DFT results

With DFT (r2SCAN), we obtain for EuThB4C4 (P4/m) a shear modulus μ of 125 GPa and a Young's modulus E of 304 GPa. Calculations on CsAgHg2I6 (P1) with r2SCAN+rVV10 yield a shear modulus μ of 4 GPa and a Young's modulus E of 10 GPa. With DFT (r2SCAN), we obtain for ScPt2 (Immm) a shear modulus μ of 61 GPa and a Young's modulus E of 164 GPa. Calculations on LiLuSn (F-43m) with DFT (r2SCAN) yield a shear modulus μ of 23.3 GPa and a Young's modulus E of 59 GPa. Calculations on K3AuCl2 (I4/mmm) with r2SCAN+rVV10 yield a shear modulus μ of 9 GPa and a Young's modulus E of 23 GPa. With DFT (r2SCAN), we obtain for FeNiAs (P-62m) a shear modulus μ of 52 GPa and a Young's modulus E of 140 GPa. With r2SCAN+rVV10, we obtain for TaOCl2 (C2/m) a shear modulus μ of 35 GPa and a Young's modulus E of 84 GPa. Calculations on Zn2NiF6 (P-31m) with r2SCAN+rVV10 yield a shear modulus μ of 44 GPa and a Young's modulus E of 117 GPa. With DFT (r2SCAN), we obtain for MnWN2 (P6_3/mmc) a shear modulus μ of 137 GPa and a Young's modulus E of 353 GPa. With DFT (r2SCAN), we obtain for LaThSi2 (Amm2) a shear modulus μ of 40 GPa and a Young's modulus E of 102 GPa. With DFT (r2SCAN), we obtain for Co2VGe (Fm-3m) a shear modulus μ of 90 GPa and a Young's modulus E of 239 GPa. Calculations on ThWOs2 (R-3m) with DFT (r2SCAN) yield a shear modulus μ of 59 GPa and a Young's modulus E of 164 GPa.